* diamond cubic Si (Fd-3m), interstitial Zr, charge +2, spin 1, about C3v symmetry, nucleus: Si with 4 Si at 2.32 to 2.46 Å and 1 Zr at 2.57 Å, 2.57 Å from the atom with the most spin: HSE06 spin-up minus spin-down electron count in the atom's Voronoi cell 0.079 electrons, integrated s spin density inside the atomic PAW sphere -0.001 electrons, l = 1 component of the spin population in the atom's PAW sphere 0.012 electrons, d-projected spin magnetization within the atom's PAW sphere 0.006 electrons